Rb2NaScF6 (Fm-3m)
functional: G₀W₀@r2SCAN (with r2SCAN's spin-orbit coupling added)
theoretical lowest direct G₀W₀ quasiparticle gap including SOC: 11.59 eV
theoretical direct QP gap minus fundamental QP gap (G_0W_0, SOC included): 0.00 eV

Ba3Zr2O7 (I4/mmm)
functional: G₀W₀@r2SCAN (with r2SCAN's spin-orbit coupling added)
theoretical lowest direct G₀W₀ quasiparticle gap including SOC: 5.39 eV
theoretical direct QP gap minus fundamental QP gap (G_0W_0, SOC included): 0.20 eV

Ca(H₂PO₄)₂·H₂O (P1̄, No. 2)
functional: G₀W₀@r2SCAN
theoretical lowest direct G₀W₀ quasiparticle gap including SOC: 9.42 eV
theoretical direct QP gap minus fundamental QP gap (G_0W_0, SOC included): 0.04 eV

Bi₂TiO₅ (Cmc2₁, No. 36)
functional: G₀W₀@r2SCAN (with r2SCAN's spin-orbit coupling added)
theoretical lowest direct G₀W₀ quasiparticle gap including SOC: 4.03 eV
theoretical direct QP gap minus fundamental QP gap (G_0W_0, SOC included): 0.02 eV